We ran PBEsol on N3VZr2 in C2/m and found that its shortest N–neighbor distance in the first coordination shell is 2.115 Å and its longest center-to-vertex distance in the N coordination polyhedron is 2.348 Å.
When InBi in F-43m (+3% biaxial strain in the (110) plane, other dimensions held) is calculated with PBE (remark: doubtful), the density of states N(E) averaged over approximately EF ± 0.2 eV is 0.105 states/eV per atom.
When SrCaAl4Si4 in P2/m is calculated with PBEsol (remark: doubtful: it includes the strain energy of another functional's geometry), the ΔEf is -0.3 eV atom⁻¹.
When Co5CuSn6 in P-3m1 is calculated with PET-OMat-S (machine-learned potential) (remark: without LO-TO splitting), the maximum zone-center phonon frequency (no LO-TO splitting) is 210 cm^-1.
We ran HSE03+SOC on GeO2Sn in P4mm (at 2 GPa) and found that its calculated electronic band gap is 0.8 eV.
When Ge3Si in P-4m2 (+1.2% biaxial strain in the (001) plane) is calculated with PBEsol, the atomic volume is 23 A^3/atom.
We ran PBEsol on Cl6Cs2Pd in Fm-3m and found that its calculated lowest direct bandgap is 1.421 eV.
We ran PBEsol on B3NP2 in Imm2 and found that its unit-cell edge length a is 2.992 Å, its lattice parameter b is 9.012 Å, its cell length c is 4.235 Å, its theoretical density is 3.153 g/cc, its average nearest-neighbor distance is 1.715 Å and its shortest N–neighbor distance in the first coordination shell is 1.573 Å.